Simulation summary

Calculations on a (211)-oriented surface of AlTa₃ [No. 223] with r²SCAN (remark: on (211), next to Ta) yield a r2SCAN activation energy for dissociation of adsorbed NH₃ of 0.73 eV and a transition-state (TS) energy for NH₃ splitting at the r2SCAN level of -0.719 eV.
Calculations on Sr2PdZn [Amm2] with r2SCAN+rVV10 yield a magnetic moment per atom of 0.00 μ_B/atom.
With r2SCAN+U+rVV10, we obtain for BaY2NiO5 [Immm] a smallest splitting between the lowest and next conduction bands near the conduction band minimum of 0.79 eV, a minimum directional electron effective mass of 0.57 m_e, a heaviest principal electron mass of 0.98 m_e, an energy separation between the CBM and the opposite-spin conduction band edge of 0.00 eV, an energy of the next band above the CBM at the same k-point, relative to the CBM of 0.96 eV and a minimum energy spacing between the highest and second-highest valence bands near the band edge of 0.36 eV.
Calculations on a (312)-oriented surface of As₂HgSn [No. 122] with r2SCAN+rVV10 yield a γ_surf of 0.64 J/m2.
With PBEsol, we obtain for BiMgZr [No. 129] an average vacancy-set energy of 1.99 eV.
Calculations on a (111)-oriented surface of tantalum dihydride (TaH₂) [No. 225] with r²SCAN yield an E_ads(F) from r2SCAN of -1.307 eV.
Calculations on Ge₃Sc₅ [No. 193] with PBEsol yield a ΔHf of -0.90 eV/atom.
With r²SCAN, we obtain for Co₃Ni₄Zr₂ [No. 69] (remark: the magnetic order is undecided) a magnetic moment per atom of 0.49 μ_B/atom.
With r²SCAN, we obtain for Ir₆La₄O₁₉ [No. 197] (spin-paired calculation) a crystal density of 8.95 g/cm3, an E_coh of 5.77 eV/atom and a N(EF) of 0.567 per eV per atom.
Calculations on AgIn₃P₂Se₂ [No. 115] with HSE06 yield a calculated band gap of 0.94 eV.
With r²SCAN, we obtain for CdRu₃Ta₂ [No. 123] a shear modulus of elasticity of 101 GPa and a tensile modulus of 261 GPa.
With r²SCAN, we obtain for a neutral vacant O site (VO) in CuO₂Rb₃ [No. 14] (μ_O at the O-rich limit) an E_f of 4.67 eV.
With r2SCANh, we obtain for Y7TiNb8O32 [C2] a ΔHf of -3.42 eV/atom.
With r2SCAN+rVV10, we obtain for O₄₈PdRu₁₁ [No. 5] a crystal density of 3.84 g/cm3, an energy relative to competing phases of 188 meV atom⁻¹ and an E_coh of 4.13 eV/atom.
Calculations on a (001)-oriented surface of Be₃Rh₄Ti [No. 123] with r²SCAN yield a γ_surf of 2.35 J/m2.
Calculations on the (201) surface of BaAl2Si2 [Pnma] with r²SCAN yield a γ_surf of 0.83 J/m2.
In experiments on LiFeO2 (cubic, Fm-3m), the density is 4.368 g/cm³ (single crystal). Calculations on lithium iron(III) oxide (LiFeO₂) [No. 92] with r2SCAN+U yield a crystal density of 3.42 g/cm3 and an energy relative to competing phases of 26 meV atom⁻¹.
Calculations on Mo₂S₃Se [No. 156] with r2SCAN+rVV10 yield a crystal density of 5.44 g/cm3, an energy relative to competing phases of 7 meV atom⁻¹ and an E_coh of 4.91 eV/atom.
Calculations on CdCu₂S₃SeSi [No. 8] with HSE06 yield a calculated band gap of 2.13 eV.
Calculations on Ir₂O₆Y [No. 162] with HSE06 yield a calculated smallest direct gap of 0.89 eV.
With r²SCAN, we obtain for Li₂Pd₅Te [No. 139] a ΔHf of -0.45 eV/atom.
Calculations on N₆W₅ [No. 193] with OFR2 yield a calculated band gap of 0.00 eV.
Calculations on a (201)-oriented surface of BiCr₇Nd₈O₂₄ [No. 2] with r2SCAN+U yield a γ_surf of 1.21 J/m2.
With r2SCAN+rVV10, we obtain for BrTcTh [No. 166] a calculated band gap of 0.00 eV.